Calculations on an H atom (neighbours In at 1.76 Å (which has 4 O); nearest O at 2.41 and 2.54 Å) at an O vacancy holding two H (charge 0; as two H on metals; the missing O was bonded to 1 In, 1 Ga and 2 Zn; nearest metals Ga at 1.9 Å, Zn at 2.2 Å, In at 2.4 Å, Zn at 2.5 Å and Ga at 3.5 Å) in non-crystalline InGaZnO4 formed by cooling at 3 kelvin per picosecond with DFT-r2SCAN (remark: such values missed their lab check, which had only other elements; a learned potential made the glass) yield a quadrupole coupling C_Q of ²H of 0.055 MHz and a field-gradient asymmetry η of 0.07.